At the HSE06-D3(BJ)//r2SCAN+rVV10 level, the reaction [C4H9S]* + Hf(NO3)4 → NO3* + [C4H9S]Hf(NO3)3 at a full inhibitor layer of butanethiol (bound by BuSH + OH* → C4H9S* + H2O; 3.3 per nm²), less one molecule per cell, on amorphous HfO2 with 6.7 OH/nm² (1.19 nm² supercell) (remark: not checked against measurements; one patch of a glass that a learned potential made) shows a reaction energy (from the separated reactants to the separated products) of 1.06 eV.